Calculated properties

Task: estimate the HSE06@PBE result for In2GeSiO7 (Cm, No. 8) (-0.8% equibiaxial strain in (100)).
Answer: calculated band-gap energy 4.31 eV

Q: What does DFT-r2SCAN give for BaSrHf2O6 (P4/mmm, No. 123) (+2% strain along [010], no Poisson relaxation)?
A: The calculated band-gap energy is 4.15 eV.

Q: What does DFT (LDA) give for TaVN2 (Amm2) (+1.6% biaxial strain in the (001) plane)?
A: The calculated band-gap energy is 0.00 eV.

Q: What does DFT-PBE give for MgPbGe2N4 (Cm, No. 8) (at 7.5 GPa)?
A: The calculated band-gap energy is 1.13 eV.

Task: estimate the DFT-HSE06 result for ScAl3N4 (P3m1, No. 156) (with the lattice vectors of GaAl3N4).
Answer: calculated band-gap energy 4.29 eV

Q: What does PBEsol+SOC give for LiAgPtSn (F-43m, No. 216)?
A: The calculated band-gap energy is 0.00 eV.

Task: estimate the DFT (LDA) result for BaTl2 (P63/mmc) (+1.5% biaxial strain in the (0001) plane, other dimensions held).
Answer: calculated band-gap energy 0.00 eV

Q: What does DFT (LDA) give for Ta2O5 (tantala) (Pmm2, No. 25)?
A: The calculated band-gap energy is 1.96 eV.
Experiment gives Ta2O5 (phase not stated) a band gap of 4.0 eV (approximate).

Q: What does DFT (LDA) give for MgS (magnesium sulfide) (P63mc, No. 186) (+2% equibiaxial strain in (0001))?
A: The calculated band-gap energy is 3.12 eV.

Task: estimate the DFT-HSE06 result for cubic perovskite potassium nickel trifluoride (remark: doubtful).
Answer: calculated band-gap energy 0.00 eV
When KNiF3 (Pm-3m) is measured, the band gap is 6.2 eV (cubic perovskite, approximate value).

Q: What does DFT-HSE06 give for ScNbP2Br2 (Pm)?
A: The calculated band-gap energy is 1.19 eV.

Q: What does DFT (LDA) give for TiW2NbSi4 (Pmm2, No. 25) (+2% strain along [010], no Poisson relaxation)?
A: The calculated band-gap energy is 0.00 eV.